## Cs2Co2O5 (space group #1)
r²SCAN+U results
mean atomic volume: 21.2 A^3/atom

## ScFeCo3B4 (space group #31)
PBE results
mean atomic volume: 9.3 A^3/atom